When Cu2CdGeTeS3 (Cm, monoclinic) is calculated with r2SCAN, the density is 5.11 g cm⁻³, the decomposition energy (negative if stable) is 41 meV/atom and the energy of cohesion is 3.39 eV/atom.
When iron zirconium iodide (FeZr3I3) (P21/m, monoclinic) is calculated with r2SCAN+rVV10, the V/N is 27.4 A^3/atom.
We ran HSE06 (on a learned potential's structures, which DFT didn't relax again where its forces were small, with any size correction from that potential's own relaxations, and in HSE06's lattice) on wolframite indium niobate (remark: here with no correction for the supercell's size) and found that its V_O diffusion barrier E_mig for transport in all three directions at the HSE06 level is 1.73 eV.
We ran r2SCAN on strontium thorate (Pnma, orthorhombic) and found that its bulk elastic modulus is 119 GPa.